Relaxed structures from a DFT study of interstitial H at the C core of the 90° Shockley partial in SiC (F-43m)

They can include metastable forms and reference structures, such as a clean host or a free molecule. Learned potentials proposed many of the starting structures, and made any amorphous part.

The defect in the dipole's cell (C288HSi288, charge -1), relaxed in r2SCAN:
577
Lattice="15.0888 -15.1411 0.0158 16.9147 15.1411 -0.0209 0 0 12.3218" pbc="T T T"
C 15.716 -12.928 0.019
Si 17.462 -12.287 0.018
C 12.057 -10.418 0.019
C 17.396 -10.401 0.011
Si 13.837 -9.781 0.016
C 8.444 -7.887 0.022
C 13.822 -7.885 0.01
Si 15.605 -7.256 0.007
Si 10.24 -7.245 0.008
C 15.638 -5.366 0.004
Si 22.671 -4.8 0.011
Si 6.602 -4.698 0.015
C 22.684 -2.954 0.007
C 27.844 -2.901 0.015
C 6.528 -2.805 0.01
Si 2.881 -2.197 0.018
Si 14.027 -2.197 0
C 2.629 -0.309 0.04
C 14.286 -0.313 0
Si 0.825 0.32 0.014
Si 6.057 0.361 0.021
C 27.269 2.158 0.017
Si 23.551 2.738 0.043
Si 29.044 2.823 0.007
Si 12.824 2.904 -0.003
C 18.153 4.731 -0.003
C 23.551 4.676 0.022
C 12.867 4.77 0.001
Si 19.953 5.347 0.001
Si 25.354 5.319 0.01
Si 14.63 5.382 -0.001
C 9.34 7.249 -0.009
C 19.968 7.249 0.002
C 14.637 7.259 0.003
Si 11.101 7.871 0.013
Si 16.401 7.89 -0.001
Si 21.758 7.882 0.008
C 11.076 9.736 0.036
C 16.366 9.776 -0.001
C 21.733 9.786 0
Si 12.823 10.374 0.005
Si 18.13 10.408 -0.003
C 18.038 12.297 -0.007
Si 14.473 12.917 -0.009
Si 24.413 -2.276 0.105
Si 10.912 0.505 0.137
C 24.456 -0.494 0.264
Si 8.815 0.508 1.167
C 20.035 -10.366 1.531
C 16.489 -7.887 1.547
C 21.779 -7.878 1.534
Si 18.258 -7.254 1.543
Si 23.551 -7.279 1.544
C 12.962 -5.353 1.549
C 18.28 -5.375 1.541
C 23.544 -5.431 1.548
Si 20.053 -4.76 1.539
Si 9.366 -4.663 1.511
Si 14.767 -4.73 1.546
C 20.117 -2.882 1.536
C 14.869 -2.837 1.545
C 9.409 -2.733 1.451
Si 21.886 -2.283 1.54
Si 11.334 -2.151 1.526
Si 16.687 -2.205 1.534
C 22.04 -0.398 1.521
C 16.922 -0.32 1.521
H 25.917 -0.24 1.467
Si 18.754 0.302 1.489
Si 30.205 0.309 1.536
C 3.267 2.228 1.54
C 13.645 2.222 1.537
C 18.958 2.193 1.522
C 8.45 2.322 1.467
Si 20.799 2.789 1.522
Si 4.987 2.905 1.52
Si 15.424 2.851 1.535
Si 10.201 2.952 1.523
C 15.495 4.739 1.538
C 20.847 4.701 1.537
C 26.248 4.653 1.55
C 10.221 4.801 1.535
Si 6.701 5.407 1.506
Si 11.989 5.391 1.54
Si 17.276 5.367 1.536
C 22.668 7.247 1.549
C 11.988 7.255 1.549
C 17.291 7.259 1.54
Si 13.748 7.882 1.543
Si 19.073 7.888 1.54
C 13.716 9.756 1.546
C 19.044 9.786 1.539
Si 15.465 10.4 1.54
Si 20.823 10.428 1.539
C 15.38 12.285 1.534
Si 17.119 12.931 1.533
C 16.916 14.821 1.531
C 13.062 -12.935 1.562
Si 14.821 -12.297 1.561
C 14.743 -10.407 1.555
Si 11.132 -9.81 1.56
Si 16.508 -9.773 1.551
C 11.13 -7.89 1.552
Si 12.928 -7.256 1.551
Si 7.545 -7.237 1.562
C 7.55 -5.3 1.551
Si 25.287 -4.777 1.602
C 3.831 -2.815 1.562
Si 26.998 -2.293 1.581
Si 5.614 -2.146 1.573
C 26.986 -0.448 1.557
C 5.346 -0.257 1.618
C 11.752 -0.299 1.587
Si 3.49 0.343 1.571
Si 13.495 0.33 1.555
C 24.381 2.094 1.637
Si 26.279 2.699 1.569
Si 22.657 5.317 1.562
C 25.254 -2.906 1.664
Si 23.806 0.223 1.748
C 9.091 -0.276 2.893
Si 8.6 -2.104 3.023
Si 21.289 0.262 3.034
Si 7.581 2.951 3.016
C 7.583 4.805 3.041
C 15.724 -12.927 3.101
Si 17.471 -12.286 3.1
C 12.063 -10.413 3.099
C 17.4 -10.402 3.091
Si 13.842 -9.778 3.094
Si 19.153 -9.759 3.082
C 8.442 -7.888 3.1
C 13.825 -7.884 3.09
C 19.133 -7.888 3.081
Si 15.607 -7.255 3.087
Si 20.897 -7.271 3.076
Si 10.235 -7.235 3.088
C 15.639 -5.366 3.084
C 20.9 -5.416 3.078
C 10.255 -5.304 3.074
Si 22.668 -4.837 3.081
Si 12.077 -4.705 3.088
Si 17.424 -4.736 3.081
Si 6.653 -4.641 3.097
C 22.669 -3.016 3.073
C 17.518 -2.851 3.079
C 27.873 -2.91 3.117
C 12.159 -2.805 3.096
C 6.649 -2.671 3.096
Si 2.875 -2.199 3.096
Si 14.016 -2.19 3.088
Si 19.306 -2.226 3.074
C 2.64 -0.308 3.097
C 14.285 -0.307 3.108
C 19.5 -0.339 3.067
C 29.42 -0.329 3.099
Si 0.841 0.321 3.088
Si 10.862 0.349 3.09
Si 16.094 0.323 3.08
Si 27.615 0.286 3.088
C 11.014 2.24 3.058
C 16.28 2.212 3.073
C 21.65 2.151 3.091
C 27.284 2.172 3.097
C 5.827 2.352 3.072
Si 18.085 2.838 3.066
Si 29.056 2.832 3.081
Si 12.789 2.86 3.072
C 12.846 4.741 3.078
C 18.158 4.734 3.073
C 23.547 4.672 3.124
Si 25.353 5.318 3.091
Si 9.345 5.408 3.069
Si 14.619 5.367 3.077
Si 19.958 5.353 3.076
C 14.629 7.248 3.082
C 9.34 7.26 3.076
C 19.978 7.262 3.078
Si 11.105 7.869 3.089
Si 16.397 7.884 3.08
Si 21.773 7.9 3.084
C 11.088 9.727 3.108
C 16.363 9.771 3.08
C 21.764 9.826 3.079
Si 12.835 10.366 3.097
Si 18.128 10.406 3.079
C 18.035 12.295 3.075
Si 14.493 12.918 3.083
Si 24.349 -2.319 3.236
Si 6.019 0.502 3.22
Si 23.538 2.737 3.169
C 23.834 -0.506 3.697
Si 8.11 0.512 4.253
C 22.293 -0.5 4.395
C 13.063 -12.932 4.648
Si 14.824 -12.295 4.644
C 14.744 -10.405 4.636
C 20.034 -10.362 4.632
Si 11.153 -9.781 4.637
Si 16.51 -9.772 4.632
C 11.141 -7.872 4.628
C 16.49 -7.886 4.627
C 21.78 -7.878 4.617
Si 18.26 -7.253 4.621
Si 23.549 -7.276 4.631
Si 7.544 -7.236 4.639
Si 12.935 -7.248 4.628
C 12.968 -5.352 4.624
C 18.284 -5.376 4.62
C 23.545 -5.424 4.634
C 7.55 -5.303 4.636
Si 20.059 -4.765 4.616
Si 9.363 -4.665 4.626
Si 14.77 -4.729 4.624
C 20.128 -2.894 4.612
C 3.813 -2.833 4.631
C 14.874 -2.841 4.623
C 9.401 -2.735 4.621
Si 21.904 -2.326 4.596
Si 26.973 -2.268 4.634
Si 16.685 -2.204 4.618
Si 5.58 -2.147 4.634
C 26.779 -0.376 4.576
C 16.913 -0.318 4.621
Si 13.429 0.343 4.645
Si 18.711 0.315 4.602
Si 30.23 0.314 4.629
C 3.261 2.228 4.63
C 13.633 2.225 4.617
C 18.939 2.206 4.612
C 8.441 2.323 4.55
Si 15.421 2.849 4.612
Si 20.771 2.819 4.611
Si 26.355 2.806 4.647
Si 4.984 2.911 4.624
Si 10.196 2.906 4.596
C 15.492 4.737 4.617
C 20.837 4.721 4.622
C 26.285 4.713 4.629
C 10.217 4.772 4.604
Si 22.649 5.334 4.642
Si 6.702 5.404 4.592
Si 11.983 5.38 4.619
Si 17.275 5.365 4.615
C 11.986 7.247 4.627
C 17.29 7.255 4.619
C 22.665 7.256 4.629
Si 13.749 7.872 4.625
Si 19.071 7.884 4.62
C 13.722 9.741 4.63
C 19.04 9.778 4.618
Si 15.469 10.395 4.624
Si 20.818 10.419 4.618
C 15.389 12.281 4.624
Si 17.128 12.93 4.621
C 16.944 14.824 4.622
Si 25.301 -4.809 4.668
C 25.281 -2.959 4.712
Si 11.291 -2.153 4.651
C 5.172 -0.284 4.687
C 11.569 -0.267 4.694
Si 3.43 0.334 4.657
C 24.57 2.142 4.725
Si 25.005 0.256 4.91
C 7.831 -0.284 5.962
Si 21.494 0.259 6.017
Si 19.327 -2.22 6.142
Si 8.321 -2.138 6.096
C 19.61 -0.337 6.09
Si 27.576 0.262 6.118
C 21.686 2.159 6.123
C 5.879 2.256 6.148
Si 18.076 2.843 6.15
Si 7.591 2.936 6.103
C 7.581 4.791 6.127
Si 9.346 5.391 6.144
C 15.723 -12.925 6.187
Si 17.468 -12.283 6.182
C 12.059 -10.413 6.18
C 17.401 -10.396 6.173
Si 13.84 -9.778 6.177
Si 19.152 -9.741 6.164
C 8.443 -7.882 6.181
C 13.824 -7.882 6.171
C 19.138 -7.869 6.162
Si 15.608 -7.253 6.168
Si 20.908 -7.252 6.158
Si 10.24 -7.242 6.169
C 15.64 -5.363 6.165
C 20.926 -5.381 6.16
C 10.27 -5.328 6.154
Si 22.7 -4.783 6.172
Si 6.602 -4.697 6.176
Si 12.086 -4.715 6.164
Si 17.428 -4.733 6.16
C 22.751 -2.903 6.167
C 27.851 -2.913 6.176
C 6.528 -2.805 6.171
C 12.188 -2.823 6.161
C 17.528 -2.845 6.155
Si 2.885 -2.198 6.184
Si 14.024 -2.196 6.162
C 2.64 -0.309 6.211
C 14.28 -0.312 6.163
C 29.381 -0.337 6.156
Si 0.842 0.322 6.192
Si 16.078 0.324 6.15
Si 6.058 0.361 6.182
C 16.271 2.213 6.155
C 27.279 2.159 6.182
C 11.071 2.349 6.152
Si 23.548 2.753 6.208
Si 29.054 2.829 6.171
Si 12.823 2.904 6.157
C 18.151 4.735 6.158
C 23.55 4.683 6.182
C 12.866 4.771 6.161
Si 25.353 5.328 6.168
Si 14.63 5.381 6.16
Si 19.95 5.353 6.161
C 9.341 7.244 6.151
C 14.637 7.257 6.166
C 19.967 7.252 6.163
Si 11.104 7.86 6.171
Si 16.402 7.887 6.162
Si 21.757 7.885 6.167
C 11.081 9.721 6.194
C 16.368 9.773 6.164
C 21.733 9.788 6.161
Si 12.829 10.36 6.167
Si 18.132 10.406 6.161
C 18.043 12.294 6.161
Si 14.478 12.909 6.159
Si 24.524 -2.318 6.305
Si 10.912 0.504 6.298
C 25.053 -0.498 6.733
Si 8.815 0.507 7.328
C 26.584 -0.491 7.5
C 9.409 -2.733 7.612
C 22.142 -0.382 7.603
Si 18.749 0.31 7.649
C 8.45 2.321 7.628
C 13.062 -12.935 7.724
Si 14.821 -12.296 7.724
C 14.742 -10.406 7.716
C 20.035 -10.367 7.693
Si 11.132 -9.806 7.72
Si 16.509 -9.771 7.712
C 11.13 -7.887 7.712
C 16.491 -7.885 7.707
C 21.776 -7.883 7.695
Si 12.928 -7.254 7.712
Si 18.261 -7.25 7.703
Si 23.547 -7.292 7.704
Si 7.545 -7.234 7.723
C 12.962 -5.352 7.709
C 18.288 -5.37 7.7
C 23.54 -5.448 7.708
C 7.55 -5.299 7.712
Si 20.063 -4.753 7.699
Si 9.366 -4.662 7.672
Si 14.767 -4.729 7.706
C 20.139 -2.871 7.687
C 3.833 -2.816 7.725
C 14.87 -2.836 7.706
Si 21.915 -2.271 7.692
Si 26.96 -2.326 7.721
Si 11.334 -2.15 7.688
Si 16.687 -2.204 7.694
Si 5.616 -2.146 7.735
C 11.751 -0.298 7.75
C 16.922 -0.318 7.681
Si 3.497 0.343 7.737
Si 13.493 0.331 7.718
Si 30.183 0.31 7.699
C 3.27 2.228 7.703
C 13.644 2.224 7.699
C 18.955 2.199 7.681
Si 26.27 2.721 7.718
Si 20.795 2.801 7.683
Si 4.989 2.905 7.682
Si 15.423 2.852 7.699
Si 10.201 2.95 7.684
C 15.494 4.739 7.701
C 20.846 4.708 7.698
C 26.245 4.665 7.705
C 10.221 4.798 7.696
Si 22.655 5.326 7.722
Si 6.7 5.404 7.667
Si 11.989 5.388 7.701
Si 17.275 5.368 7.7
C 11.987 7.25 7.711
C 17.292 7.258 7.703
C 22.668 7.252 7.709
Si 13.747 7.879 7.707
Si 19.073 7.888 7.703
C 13.713 9.754 7.713
C 19.045 9.784 7.703
Si 15.463 10.397 7.704
Si 20.825 10.428 7.701
C 15.375 12.281 7.7
Si 17.114 12.929 7.698
C 16.902 14.821 7.697
Si 25.289 -4.835 7.772
C 25.26 -2.998 7.849
C 5.35 -0.258 7.782
C 24.38 2.109 7.794
Si 23.897 0.23 7.972
C 9.091 -0.276 9.055
Si 21.33 0.258 9.147
Si 19.152 -9.761 9.243
C 19.13 -7.89 9.242
Si 15.606 -7.257 9.247
Si 20.894 -7.274 9.237
Si 10.236 -7.234 9.249
C 15.64 -5.367 9.243
C 20.897 -5.42 9.238
C 10.255 -5.303 9.235
Si 22.665 -4.847 9.24
Si 12.078 -4.704 9.249
Si 17.426 -4.736 9.239
C 22.666 -3.026 9.224
C 17.523 -2.849 9.233
Si 14.018 -2.19 9.249
Si 19.315 -2.225 9.226
Si 8.6 -2.104 9.185
C 19.53 -0.337 9.203
C 29.286 -0.335 9.196
Si 0.836 0.322 9.245
Si 16.096 0.324 9.242
Si 27.397 0.261 9.165
C 11.014 2.24 9.22
C 16.282 2.212 9.235
C 21.655 2.151 9.241
C 27.247 2.162 9.234
C 5.827 2.351 9.233
Si 18.087 2.838 9.229
Si 29.034 2.815 9.234
Si 7.582 2.949 9.177
Si 12.788 2.86 9.235
C 12.845 4.741 9.241
C 18.159 4.733 9.236
C 7.582 4.802 9.202
Si 9.344 5.403 9.231
Si 14.618 5.367 9.241
Si 19.959 5.352 9.241
C 14.628 7.248 9.245
C 9.338 7.254 9.237
C 19.979 7.261 9.241
Si 16.397 7.883 9.243
Si 21.773 7.901 9.247
C 16.362 9.77 9.243
C 21.765 9.826 9.241
Si 18.127 10.405 9.24
C 18.033 12.293 9.235
Si 14.46 12.918 9.232
C 15.723 -12.927 9.262
Si 17.47 -12.287 9.261
C 12.052 -10.424 9.257
C 17.398 -10.403 9.252
Si 13.834 -9.784 9.255
C 8.442 -7.886 9.261
C 13.822 -7.888 9.25
Si 6.654 -4.641 9.259
C 27.838 -2.893 9.276
C 12.159 -2.805 9.257
C 6.65 -2.672 9.258
Si 2.873 -2.2 9.258
C 2.637 -0.308 9.257
C 14.287 -0.306 9.269
Si 10.862 0.349 9.252
Si 23.534 2.756 9.327
C 23.544 4.683 9.28
Si 25.352 5.323 9.252
Si 11.105 7.856 9.258
C 11.085 9.706 9.283
Si 12.82 10.369 9.258
Si 24.346 -2.339 9.387
Si 6.022 0.501 9.383
C 23.832 -0.506 9.758
Si 8.111 0.512 10.415
C 22.286 -0.521 10.511
Si 30.168 0.309 10.749
C 8.441 2.323 10.712
C 13.044 -12.938 10.796
Si 14.812 -12.302 10.799
C 14.737 -10.411 10.796
C 20.031 -10.365 10.792
Si 11.149 -9.786 10.798
Si 16.504 -9.776 10.792
C 11.14 -7.875 10.789
C 16.486 -7.89 10.788
C 21.775 -7.883 10.778
Si 12.933 -7.251 10.789
Si 18.255 -7.257 10.782
Si 23.544 -7.28 10.792
Si 7.545 -7.238 10.802
C 12.968 -5.353 10.784
C 18.277 -5.38 10.78
C 23.533 -5.431 10.796
C 7.55 -5.304 10.798
Si 20.051 -4.771 10.777
Si 25.286 -4.807 10.833
Si 9.364 -4.666 10.787
Si 14.77 -4.73 10.784
C 20.116 -2.899 10.766
C 3.813 -2.834 10.791
C 14.877 -2.842 10.781
C 9.401 -2.735 10.782
Si 21.892 -2.343 10.75
Si 26.93 -2.253 10.811
Si 11.292 -2.153 10.812
Si 16.69 -2.205 10.776
Si 5.579 -2.147 10.795
C 26.715 -0.367 10.753
C 5.171 -0.284 10.848
C 16.927 -0.32 10.774
Si 3.428 0.333 10.815
Si 13.431 0.342 10.806
Si 18.735 0.309 10.755
C 3.26 2.227 10.79
C 13.633 2.225 10.779
C 18.946 2.2 10.771
Si 15.422 2.848 10.774
Si 20.78 2.805 10.774
Si 26.334 2.796 10.802
Si 4.982 2.909 10.785
Si 10.196 2.906 10.758
C 15.492 4.736 10.779
C 20.841 4.712 10.784
C 26.282 4.708 10.788
C 10.216 4.772 10.767
Si 22.65 5.333 10.806
Si 6.7 5.401 10.753
Si 11.983 5.379 10.784
Si 17.276 5.364 10.778
C 11.985 7.245 10.795
C 17.29 7.255 10.781
C 22.665 7.255 10.791
Si 13.746 7.876 10.787
Si 19.072 7.883 10.782
C 13.715 9.749 10.79
C 19.04 9.777 10.779
Si 15.462 10.4 10.781
Si 20.818 10.418 10.779
C 15.374 12.287 10.773
Si 17.115 12.931 10.772
C 16.906 14.824 10.756
C 25.245 -2.961 10.876
C 11.57 -0.267 10.855
C 24.552 2.153 10.863
Si 24.893 0.251 11.046
C 7.83 -0.284 12.124
C 19.615 -0.346 12.25
Si 21.533 0.232 12.188
Si 19.147 -9.746 12.325
C 19.13 -7.877 12.323
Si 20.898 -7.262 12.319
C 20.904 -5.401 12.321
C 10.27 -5.33 12.315
Si 12.087 -4.716 12.324
Si 17.425 -4.736 12.321
C 12.19 -2.824 12.322
C 17.524 -2.849 12.316
Si 19.324 -2.223 12.303
Si 8.321 -2.139 12.257
C 29.392 -0.332 12.3
Si 16.087 0.322 12.308
Si 27.582 0.265 12.289
C 21.695 2.142 12.287
C 16.275 2.211 12.315
C 5.879 2.256 12.309
C 11.071 2.35 12.313
Si 18.081 2.838 12.31
Si 7.591 2.937 12.264
C 7.581 4.793 12.288
Si 9.346 5.395 12.306
